{"compound": "bare molybdenum(110) versus amorphous HfO2, OH coverage 6.7 nm⁻²", "system": "initial uptake of tetrakis(dimethylamido)hafnium after the inhibitor acetylacetone (enol) (100 Pa; a full layer wherever it stays), precursor partial pressure 10 Pa", "method": "transition-state theory on r²SCAN+rVV10 (no better than guessing on published processes)", "remark": "this method missed its lab check on sticking probabilities; first steps on ideal surfaces, not a film's selectivity; one patch of a glass that a learned potential made; the limits are for a further step that takes 1 s or no time; this approach missed its lab check on selectivity; uptake on HfO2 may be too low; uptake on Mo(110) may be too high", "lower bound on log10 of the ratio of uptake rates, Mo(110) to HfO2, at 150 °C": -13.5, "lower bound on log10 of the ratio of uptake rates, Mo(110) to HfO2, at 250 °C": -10.9, "lower bound on log10 of the ratio of uptake rates, Mo(110) to HfO2, at 350 °C": -9.1, "upper limit of the log10 uptake-rate ratio Mo(110)/HfO2 at 150 °C": -6.7, "upper limit of the log10 uptake-rate ratio Mo(110)/HfO2 at 250 °C": -2.6, "upper limit of the log10 uptake-rate ratio Mo(110)/HfO2 at 350 °C": -0.2}